{"compound": "Ti₂NiAu", "space_group": "P4mm", "method": "SevenNet-0 (machine-learned potential)", "compression modulus [GPa]": 143}
{"compound": "TaTiRh₄Al₆", "space_group": "I4/mmm", "method": "MACE-MPA-0 (machine-learned potential)", "compression modulus [GPa]": 182}
{"compound": "CoMgSb", "space_group": "F4̄3m", "method": "MACE-MPA-0 (machine-learned potential)", "compression modulus [GPa]": 75}
{"compound": "SrPd2Sb", "space_group": "R-3m", "method": "PBEsol", "compression modulus [GPa]": 64}
{"compound": "Sc₂PtAg", "space_group": "P4/mmm", "method": "MACE-MPA-0 (machine-learned potential)", "compression modulus [GPa]": 91}
{"compound": "Ti₄Co₇Ni", "space_group": "P2/m", "method": "PET-OMat-S (machine-learned potential)", "compression modulus [GPa]": 172}
{"compound": "BiSbAlS₄I", "space_group": "Cm", "method": "SevenNet-l3i5+D3(BJ) (machine-learned potential)", "compression modulus [GPa]": 29}
{"compound": "D022 TaPt₃", "space_group": "I4/mmm", "method": "PET-MAD-S 1.6 (machine-learned potential)", "compression modulus [GPa]": 222}
{"compound": "B₃PAsSb", "space_group": "Imm2", "method": "PET-OMat-S (machine-learned potential)", "compression modulus [GPa]": 122}
{"compound": "Au2Sn", "space_group": "I4/mmm", "method": "PBEsol", "compression modulus [GPa]": 110}
{"compound": "CaNiLiGa", "space_group": "R3m", "method": "PET-OMat-S (machine-learned potential)", "compression modulus [GPa]": 43}
{"compound": "CsScSeTe", "space_group": "R3m", "method": "PBEsol", "compression modulus [GPa]": 36}
{"compound": "LiTiRuBi", "space_group": "F4̄3m", "method": "optPBE-vdW", "compression modulus [GPa]": 118}
{"compound": "tetragonal PdO", "space_group": "P42/mmc", "method": "PBEsol", "compression modulus [GPa]": 183}
{"compound": "Ti₆AgAu", "space_group": "Pm3̄", "method": "HSE06", "compression modulus [GPa]": 142}
{"compound": "Hf3S4Se2", "space_group": "P3m1", "method": "MACE-MPA-0+D3(BJ) (machine-learned potential)", "compression modulus [GPa]": 39}